Computed values

* ordered Sn0.5Ge0.5C2 (space group P-3m1): HSE12 mean density of states in a window of roughly ±0.4 eV centred on E_F 0.103 states/eV per atom
* ordered InGeTe0.75S0.25 (space group Pm): r2SCAN+rVV10 (remark: doubtful: it includes the strain energy of another functional's geometry) E_form -0.30 eV per atom
* LiZrIrSn intermetallic (space group F-43m): DD-PBE0 calculated VBM–CBM gap 1.84 eV
* SnCd2Se3S (space group Cm), under uniaxial strain of +1.2% in the [001] direction: PBEsol electron band mass 0.14 m0